Simulation summary

Ge2S3Te (P3m1) was studied in rVV10 (remark: without LO-TO splitting), where its highest-frequency Γ mode without LO–TO splitting equals 357 cm-1.
Within PBEsol, BaZrF6 (Cmme) (remark: without LO-TO splitting) is found to have a highest-frequency Γ mode without LO–TO splitting of 549 cm-1.
Ti2RuZn (P4/mmm) was studied in PET-OMAD-S (machine-learned potential) (remark: without LO-TO splitting), where its highest-frequency Γ mode without LO–TO splitting equals 295 cm-1.
Within EAM (force field), Ni4Au (C2/m) (in the Pt4Au lattice) (remark: without LO-TO splitting) is found to have a highest-frequency Γ mode without LO–TO splitting of 146 cm-1.